First-principles data

[r2SCAN] amorphous InGaZnO4 of low density (4.75 g/cm³), Ga atom (neighbours O at 1.82, 1.82, 1.84 and 1.85 Å; nearest metal In at 2.79 Å), defect-free, quenched sample 2 (remark: not checked against measurements; a learned potential made the glass): initial-state Ga 1s core-level binding energy shift relative to the Ga average in the defect-free film = -0.54 eV